DFT results

rhombohedral V₃Mo₃Si₂ in R32
functional: r²SCAN
magnetic moment: 0.0 μB/atom

orthorhombic magnesium tantalate in Pnma
functional: HSE
magnetic moment: 0.0 μB/atom

LaCu3Cr4O12 in Im-3
functional: r2SCAN+U
magnetic moment: 0.0 μB/atom

Lu2CuO4 in I4/mmm
functional: r2SCAN+U
magnetic moment: 0.0 μB/atom

PrPdSn in P-62m
functional: r²SCAN
remark: 4f moments left out
magnetic moment: 0.0 μB/atom

trigonal BaIn₂Ge₂ in P3̄m1
functional: GGA-PBEsol
magnetic moment: 0.0 μB/atom

cubic Fe₁₃Co₃ in Pm3̄m
functional: r²SCAN
magnetic moment: 2.5 μB/atom

hexagonal U₂Co₃Si in P6₃/mmc
functional: r²SCAN
magnetic moment: 0.0 μB/atom

monoclinic BaSr₄O₅ in C2/m
functional: r2SCANh
magnetic moment: 0.0 μB/atom

tetragonal TiWCu in P4/nmm
functional: GGA-PBEsol
magnetic moment: 0.0 μB/atom

tetragonal Li₃Zn in I4/mmm
functional: r2SCAN+rVV10
magnetic moment: 0.0 μB/atom

211 MAX phase chromium aluminum carbide
functional: r²SCAN
magnetic moment: 0.0 μB/atom

BaAu2SiSe4 in I222
functional: HSE
magnetic moment: 0.0 μB/atom

CaPdF4 in I4/mcm
functional: r2SCAN+rVV10
magnetic moment: 0.0 μB/atom

trigonal Ti₃MoGa₂ in P3̄m1
functional: r²SCAN
magnetic moment: 0.0 μB/atom

orthorhombic MgHf₃N in Cmcm
functional: r²SCAN
magnetic moment: 0.0 μB/atom

Ti4Mn2Si5 in Ibam
functional: r²SCAN
magnetic moment: 0.0 μB/atom

PbFCl-type lanthanum fluoride selenide
functional: r²SCAN
magnetic moment: 0.0 μB/atom

orthorhombic MgIn₂GeN₄ in Pmn2₁
functional: r2SCAN+rVV10
magnetic moment: 0.0 μB/atom

tetragonal SrPrCoO₄ in I4mm
functional: r²SCAN
remark: 4f moments left out
magnetic moment: 0.0 μB/atom

trigonal Li₃YSb₂ in P3̄m1
functional: r²SCAN
magnetic moment: 0.0 μB/atom

monoclinic barium metasilicate in C2/c
functional: r²SCAN
magnetic moment: 0.0 μB/atom

rhombohedral MgGa₂N₂ in R3̄m
functional: r²SCAN
magnetic moment: 0.0 μB/atom

tetragonal ZrGeSb in P4/nmm
functional: r2SCAN+D4
magnetic moment: 0.0 μB/atom